Calculated properties

Formula	Space group	Case	Method	Remark	Result
CoSi	P2<sub>1</sub>3	sulfur trapped by the silicon vacancy, S next to 7 Co and 6 Si, including the vacancy's formation, S taken from H2S with release of H2, removed Si referred to the pure element	RPBE on rescaled r2SCAN geometries	not checked against measurements	E<sub>sol</sub> (no ZPE) 2.61 eV; energy of solution corrected for zero-point vibrations using r2SCAN frequencies 2.53 eV
In-Ga-Zn oxide (amorphous, 1:3:2 metal atomic ratio)	-	O atom (bonded to 3 Ga; 3.20 Å from the defect) at interstitial H (charge -1; as a hydroxyl; nearest metals Ga at 2.4 Å, Ga at 2.7 Å, Ga at 2.7 Å, Zn at 2.7 Å and Zn at 2.7 Å)	r2SCAN	such values missed their lab check; a learned potential made the glass; metals trap two of the electrons, and in HSE06 such forms are almost never as stable as charge +1; includes a lasting rearrangement of the glass	¹⁷O quadrupole coupling constant (C_Q) 5.45 MHz; EFG tensor asymmetry 0.33
hexagonal La<sub>2</sub>O<sub>3</sub>	P-3m1	lanthanum-site silicon complexed with lanthanum-site silicon (Si<sub>La</sub>–Si<sub>La</sub>), charge 0, atom: Si with 4 O at 1.64 to 1.67 Å, part of the defect	r2SCAN	-	Si Bader charge q (ground state) 3.15 e
IrO<sub>2</sub>	P4<sub>2</sub>/mnm	iridium-site antimony (Sb<sub>Ir</sub>)	PBEsol on r2SCAN geometries	not checked against measurements	dissolution energy of Sb with elemental bulk Sb and Ir as reference states -1.04 eV
C vacancy near the interface of nitridated SiO<sub>2</sub> with the polar faces of 4H-SiC	-	1.3 Å into the 4H-SiC from interface 1, the Si face, (0001), of 4H-SiC against nitrided SiO2, at a site bonded to 4 Si	HISS	one site in one model; the same calculation in HSE06 missed its lab check	effective correlation energy U_eff at charge state -1 0.43 eV
adjacent Nb_W–F_Se complex in free-standing monolayer 2H-WSe<sub>2</sub>	-	-	HSE06	a lower bound, as the guest's own compounds aren't counted; not checked against measurements	neutral defect formation energy under W-rich conditions (Nb referenced to bcc Nb, F to F<sub>2</sub> gas) -3.69 eV; neutral defect formation energy under Se-rich conditions (Nb referenced to bcc Nb, F to F<sub>2</sub> gas) -4.66 eV
beta-Ga2O3	C2/m	S on O's site, threefold (two octahedral Ga neighbors) O site, charge +2, S relaxed off the site, no free-carrier scattering, 1e20 defects/cm³	PBEsol (partly with r2SCAN force constants) + T-matrix and Boltzmann transport	the same calculation in r2SCAN missed its lab check on dopants that give free carriers	mode-averaged phonon scattering rate at 1.5 THz due solely to defect-induced mass disorder 0.024 ns⁻¹; mode-averaged phonon scattering rate at 2 THz due solely to defect-induced mass disorder 0.090 ns⁻¹; mode-averaged phonon scattering rate at 3 THz due solely to defect-induced mass disorder 0.36 ns⁻¹; mode-averaged phonon scattering rate at 4 THz due solely to defect-induced mass disorder 4.3 ns⁻¹; mode-averaged phonon scattering rate at 6 THz due solely to defect-induced mass disorder 14 ns⁻¹
hydrogen interstitial (H_i) in amorphous In-Hf oxide with In:Hf = 5:1	-	mean over sites, Fermi level at the conduction band minimum, against ½H2	r2SCAN	a learned potential made the glass; not checked against measurements	E<sub>f</sub> (q = +1) -0.76 eV; defect formation energy ΔE<sub>f</sub>(q = -1) with q = -1 limited to hydride geometries 1.27 eV
AlN	-	aluminum-site titanium complexed with hydrogen at an interstitial site (Ti<sub>Al</sub>–H<sub>i</sub>), charge +1, spin 1/2, about Cs symmetry, nucleus: N with 3 Al at 1.88 to 1.89 Å and 1 Ti at 2.07 Å, 2.07 Å from the atom with the most spin	HSE06	this charge is never the stable one	¹⁴N isotropic hyperfine coupling constant -3.13 MHz; dipolar hyperfine coupling T of ¹⁴N (A∥ = A<sub>iso</sub> + 2T) 1.47 MHz; ¹⁴N quadrupole coupling constant e²qQ/h 0.25 MHz; asymmetry parameter of the electric-field-gradient (EFG) tensor 0.79; local spin population from Voronoi analysis 0.028 electrons; spin-up minus spin-down s occupation in the atom's PAW sphere -0.001 electrons
Hf(CH3NCH2)(N(CH3)2)2Cp adsorbed on Si-terminated HfSi(210) (axes b < c < a)	-	-	optB88-vdW//rev-vdW-DF2	the same calculation in rev-vdW-DF2 missed its lab check	energy of formation from Hf(s), CH<sub>4</sub>(g), NH<sub>3</sub>(g) and H<sub>2</sub>(g) 6.88 eV
a 2-atom In cluster on bare InP(110)	-	lowest flat-lying form	r2SCAN+rVV10	the flat form isn't level	minimum In-In interatomic distance in the cluster 3.05 Å; shortest distance to a surface P atom 2.69 Å; Q<sub>Bader</sub> of the cluster 0.68 e; net spin magnetisation of the cluster by Hirshfeld partitioning 0.0 μB; E<sub>adh</sub>, frozen free-cluster reference (positive = bound) 3.04 eV
exchange reaction InH<sub>2</sub>F(g) + AlH<sub>3</sub>(g) → InH<sub>3</sub>(g) + AlH<sub>2</sub>F(g)	-	-	CCSD(T)//ωB97X-D3(BJ)	not checked against measurements	reaction enthalpy ΔH<sub>r</sub> (298 K) -113.2 kJ mol⁻¹